r2SCAN meta-GGA gives InGa₂F₉ in P321, no. 150 a largest Pockels coefficient of 0.38 pm/V, a largest n3r of 1.28 pm/V and a largest n3r over the permittivity along the field of 0.23 pm/V.
r2SCAN and r2SCAN+rVV10 predicts that GeP₂Se₆ in R3, no. 146 has a largest Pockels coefficient of 4.08 pm/V, a largest n3r of 74.5 pm/V and a largest n3r over the permittivity along the field of 9.63 pm/V.